Simulation summary

crystal	space group	system	functional	remark	computed E_gap [eV]	lab value
rhombohedral BaTiO3	R3m	-	HSE06 hybrid DFT	-	4.01	BaTiO3 (perovskite, P4mm): band gap 3.3 eV (approximate)
zinc-blende CdSe	F-43m, no. 216	(1 1 0) surface, 13.2 Å film	HSE06@PBE	-	1.81	bulk CdSe (zincblende, F-43m): band gap 1.7 eV (300 K)
FeNiTe2	P-3m1	(11-20) surface, 3.9 Å film	DFT (PBE)	doubtful	0.00	-
ordered Cd0.5Zn0.5Cl2	-	atomically thin sheet	HSE06 hybrid DFT	-	5.50	-
PdNiGeSi	Pmn21	(100) surface, 5.2 Å film	BLYP	-	0.00	-
C1 Mo1 W1	I-4m2, no. 119	-	DFT (PBE)	-	0.00	-
MgC2	I4/mmm	(001) surface, 11.3 Å film	HSE06@PBE	-	3.66	-
SnSiO4	Pmn21	-	DFT (PBE)	-	1.27	-
ordered HgSe0.5Te0.5	P3m1, no. 156	(11-20) surface, 6.6 Å film	r2SCAN meta-GGA	-	1.37	-
MnCo2	P-3m1	-	DFT-LDA	-	0.00	-
N3 Sc1 Ti2	Immm, no. 71	-	DFT (PBE)	-	0.00	-
rock-salt NaF	-	-	GW (G0W0@PBE)	-	10.73	band gap 11.6 eV (NaCl structure)